Calculated properties

When In3AlBi4 (P3m1) is calculated with RPBE (remark: without LO-TO splitting), the top zone-centre optical mode is 253 cm-1.